| compound | symmetry | case | functional | remark | result | experiment |
|---|---|---|---|---|---|---|
| PtAu | - | (110)-oriented film, about 12 Å thick ({100} on the underlying cubic axes), with Hg for the outermost Au | PW91 | doubtful | electronic DOS in a window of about ±0.2 eV centered on the Fermi energy 0.851 states/eV per atom | - |
| tetrarooseveltite (BiAsO4) | - | (001) facet, 5.9 Å film | HSE06@PBE | - | computed minimum vertical band gap 4.124 eV | - |
| GeSi5C5Sn | P3m1 | - | PBEsol | - | lattice parameter a 3.226 Å; cell parameter along the c axis 16.70 Å | - |
| B1 BaO | - | (001) facet, 11.2 Å film | rev-vdW-DF2 | - | computed minimum vertical band gap 1.969 eV | bulk BaO (NaCl type, Fm-3m): smallest direct gap 3.98 eV (single crystal, 2 K, direct gap at X point) |
| zinc-blende AlP | F-43m | (110) facet, 3.9 Å film | PBE | - | VBM depth below vacuum 6.13 eV | - |
| ScZrGa2 | Pmmm | (110) facet, 7.2 Å film | PBEsol | - | surface energy σ 1.43 J m-2 | - |
| MgBiSbO6 | P4_2nm | - | LDA | doubtful: the gap is so narrow that the bands may be inverted | orientationally averaged effective hole mass (harmonic average) 1.482 m_e | - |
| ZrTiN2 | P4/mmm | neutral vacant Zr site (Va(Zr)), 32-atom cell, from the pure elements | LDA | doubtful: it includes the strain energy of another functional's geometry | ΔEf 4.79 eV | - |